Calculated properties

PBE0-D3(BJ)/SMD//B3LYP-D4 gives the aqueous cleavage of the Si-N bond of Si(NHSiH3)F2-NHSiH3 (a cluster model of silicon nitride) by acid hydrolysis with H3O⁺ (3 further explicit waters, etchant at 1 mol/L, associative path) (remark: this method missed its lab check; the change with temperature is unreliable; ωB97M-V's Si-N barriers are far below those from measured etch rates) a log10 of the Eyring rate per bond in s⁻¹ (80 °C, 1 mol/L of etchant) of 2.8 and a log10 of the Eyring rate per bond in s⁻¹ (160 °C, 1 mol/L of etchant) of 3.0.